DFT results

Within HISS, Zn on Al's site near the interface of amorphous Al2O3 on amorphous InGa3Zn2O8 (1.5 Å into the amorphous Al2O3 from interface 1, at a site bonded to 4 O) (remark: one site in one model; the same calculation in HSE06 missed its lab check) is found to have an E_t − E_v (0/-1), a-InGa3Zn2O8 of 1.18 eV.

Within TASK, defect complex of an oxygen vacancy and an added nitrogen atom near the a-HfO2/a-InGa3Zn2O8 heterointerface (1.0 Å into the amorphous HfO2 from interface 1) (remark: one site in one model; the defect moves or rebonds away from this site; includes a wider rearrangement of the stack; the same calculation in HSE06 missed its lab check) is found to have an E_t − E_v (+5/+4), a-InGa3Zn2O8 of 1.43 eV and an E_t − E_v (+4/-1), a-InGa3Zn2O8 of 1.57 eV.